First-principles data

Q: What does PBEsol + non-self-consistent spin-orbit coupling on rescaled r2SCAN geometries give for a free-standing (110) slab, 0.85 nm thick, of AlIr [Pm-3m, #221] (number of atomic layers N = 4)?
A: The density of states at the Fermi level is 0.402 states/(eV atom).

Task: estimate the r2SCAN on PBEsol geometries result for random substitution of titanium by aluminum in Al3Ti (titanium trialuminide) [I4/mmm, #139] (DO22 structure, 3.1 defects/100 lattice sites = 12% of Ti positions).
Answer: density of states at the Fermi level 0.42 states/(eV atom)

Task: estimate the r2SCAN on PBEsol geometries result for randomly placed Ta atoms on Si sites in TaSi2 [P6222] (12.2 per 100 lattice sites, or 18% of the Si sites).
Answer: density of states at the Fermi level 0.38 states/(eV atom)

Task: estimate the PBEsol on rescaled r2SCAN geometries result for a free-standing [100] NW (diameter 0.96 nm) of TiN (titanium(III) nitride) [Fm-3m, #225] (modeled as a periodic Ti16N16 cell of 32 atoms) (remark: its moments gain little, and may vanish with more k-points).
Answer: density of states at the Fermi level 0.672 states/(eV atom)

Task: estimate the LDA on PBEsol geometries result for random substitution of molybdenum by silicon in Mo3Si (trimolybdenum silicide) [Pm-3n, #223] (c = 6.2/100 per lattice site, or 8% relative to Mo sites only).
Answer: density of states at the Fermi level 0.53 states/(eV atom)

Q: What does r2SCAN give for a free-standing 0.58 nm diameter [2-1-10] nanowire of MoP [P-6m2] (6 atoms per repeat, as Mo3P3) (remark: magnetic here, unlike the bulk, perhaps spuriously; functionals differ widely on its moments; its moments gain little, and may vanish with more k-points; another spin state competes)?
A: The density of states at the Fermi level is 0.569 states/(eV atom).

Q: What does RPBE on rescaled r2SCAN geometries give for a free-standing [100] NW (diameter 1.21 nm) of NiSi2 (nickel disilicide) [Fm-3m, #225] (modeled as a periodic Ni16Si32 cell of 48 atoms)?
A: The density of states at the Fermi level is 0.451 states/(eV atom).

Q: What does PBEsol on rescaled r2SCAN geometries give for a free-standing 0.6 nm diameter [110] nanowire of W [Im-3m] (8 atoms per repeat)?
A: The density of states at the Fermi level is 1.43 states/(eV atom).

Q: What does r2SCAN give for a free-standing [111] NW (diameter 1.09 nm) of AlPt [P213, #198] (modeled as a periodic Al27Pt27 cell of 54 atoms) (remark: partly reconstructed from the ideal cut)?
A: The density of states at the Fermi level is 0.460 states/(eV atom).

Q: What does PBEsol give for random substitution of nickel by silicon in Ni2Si (dinickel silicide) [Pnma, #62] (c = 6.2/100 per lattice site, or 9% relative to Ni sites only)?
A: The density of states at the Fermi level is 0.40 states/(eV atom).

Q: What does PBEsol on rescaled r2SCAN geometries give for a free-standing (111) slab, 0.23 nm thick, of Al (aluminium) [Fm-3m, #225] (number of atomic layers N = 1)?
A: The density of states at the Fermi level is 0.623 states/(eV atom).

Task: estimate the PBEsol on rescaled r2SCAN geometries result for a free-standing 0.5 nm thick (100) film of TaP [I41md] (3 atomic layers).
Answer: density of states at the Fermi level 0.739 states/(eV atom)

Task: estimate the LDA on PBEsol geometries result for random substitution of vanadium by silicon in VSi2 (vanadium disilicide) [P6222, #180] (c = 12.2/100 per lattice site, or 37% relative to V sites only) (remark: the lattice partly rebuilt itself on relaxing; not fully relaxed).
Answer: density of states at the Fermi level 0.44 states/(eV atom)

Task: estimate the PBEsol on rescaled r2SCAN geometries result for a free-standing [111] NW (diameter 0.93 nm) of Al3Sc (scandium trialuminide) [Pm-3m, #221] (modeled as a periodic Al21Sc7 cell of 28 atoms) (remark: run without spin, though it may be magnetic).
Answer: density of states at the Fermi level 0.647 states/(eV atom)

Task: estimate the r2SCAN on PBEsol geometries result for random substitution of silicon by phosphorus in MoSi2 (moly disilicide) [I4/mmm, #139] (c = 3.2/100 per lattice site, or 5% relative to Si sites only).
Answer: density of states at the Fermi level 0.11 states/(eV atom)

Task: estimate the r2SCAN result for a free-standing (110) slab, 2.95 nm thick, of RuAl (ruthenium monoaluminide) [Pm-3m, #221] (14 atomic layers thick, top surface covered by an ordered nitrogen overlayer at 7.9 atoms nm⁻²) (remark: magnetic here, unlike the bulk, perhaps spuriously; functionals differ widely on its moments).
Answer: DOS(E_F) normalised by the number of atoms in the conductor 0.743 states/(eV atom)